DFT results

At the HSE level, a neutral N vacancy (V_N) in ScTiSnN (P6₃mc, No. 186) (supercell of 32 atoms) shows a N(E) within ~0.4 eV of E_F of 0.422 states/eV per atom.
According to r²SCAN, a substitutional Ag impurity at the Pd site (Ag_Pd) (next to 8 Pd and 4 Ta) in TaPd₇ (C2/m, No. 12) (1 of 28 replaced) has a N(E) within ~0.4 eV of E_F of 0.487 states/eV per atom.
At the HSE level, a substitutional As impurity at the N site (As_N) in Sc₃AlN₂ (P6₃/mmc, No. 194) (1 of 16 replaced) shows a N(E) within ~0.4 eV of E_F of 0.260 states/eV per atom.
According to GGA-PBEsol, a substitutional N impurity at the O site (N_O) (site 1 of 2) in Nb₄O₅ (P4₂/nmc, No. 137) (2.5% N doping) has a N(E) within ~0.4 eV of E_F of 0.324 states/eV per atom.